DFT results

Y6Ga2Al(10-10) in P-62m, 20.2 Å film by HSE06 (remark: doubtful: it includes the strain energy of another functional's geometry) → surface energy 0.97 J/m²
YAgSnTe3 in P2_1/m by PBEsol → formation energy -0.68 eV per atom
Nb4GaC2P(11-20) in P-6m2, 6.4 Å film by optB88-vdW → density of states within about 0.2 eV of the Fermi level 0.681 states/eV per atom
LaScNi2Sn2 in P-3m1, As-on-Sn substitution (As_Sn), 12.5% As by HSE06 → density of states within about 0.4 eV of the Fermi level 0.347 states/eV per atom
Sr2In3 in Fdd2 by SOGGA → density of states within about 0.2 eV of the Fermi level 0.554 states/eV per atom
Sc4TiIr5(101) in P4/mmm, 12.2 Å film by r2SCAN → work function 3.55 eV
Cd4MgZnS6 in P1 by TM (remark: doubtful: it includes the strain energy of another functional's geometry) → energy of mixing from Cd2MgS3 and Cd2ZnS3 in the Cc structure 1.227 meV/atom
In4S5Br, nanosheet, far pair by WC (remark: doubtful) → electron affinity 4.45 eV
YZrGe(100) in I4/mmm, 8.2 Å film by vdW-DF3-opt1 → density of states within about 0.2 eV of the Fermi level 1.316 states/eV per atom
Mg8Bi in I4/mmm, neutral Mg vacancy defect (Vac_Mg) (next to 2 Bi and 10 Mg), 72-atom cell by vdW-DF-C09 (remark: doubtful) → density of states within about 0.4 eV of the Fermi level 0.395 states/eV per atom
Sc4C2SbP in P-6m2, neutral native Sb interstitial (Sb_i), 32-atom cell, from the pure elements by r2SCAN → formation energy 1.73 eV
SrLa2P in R3m, (11-20) surface, 8.1 Å film by r2SCAN+rVV10+SOC → density of states within about 0.2 eV of the Fermi level 1.274 states/eV per atom